DFT results

- bare Cu(111) versus β-Si3N4(0001) with 6.0 OH and 6.0 NH per nm², initial uptake of HfCl4 with no inhibitor, precursor at 10 Pa: transition-state theory on r2SCAN+rVV10 (no better than guessing on published processes) (remark: this method missed its lab check on sticking probabilities; first steps on ideal surfaces, not a film's selectivity; the limits are for a further step that takes 1 s or no time; the slab has a lower form; this approach missed its lab check on selectivity; uptake on hydroxylated Si3N4 may be too low) lower end of the estimated range of log10 of the Cu(111) versus hydroxylated Si3N4 uptake-rate ratio at 150 °C -3.0, lower end of the estimated range of log10 of the Cu(111) versus hydroxylated Si3N4 uptake-rate ratio at 250 °C -5.5, lower end of the estimated range of log10 of the Cu(111) versus hydroxylated Si3N4 uptake-rate ratio at 350 °C -0.9, upper end of the estimated range of log10 of the Cu(111) versus hydroxylated Si3N4 uptake-rate ratio at 150 °C 6.8, upper end of the estimated range of log10 of the Cu(111) versus hydroxylated Si3N4 uptake-rate ratio at 250 °C 6.5, upper end of the estimated range of log10 of the Cu(111) versus hydroxylated Si3N4 uptake-rate ratio at 350 °C 6.2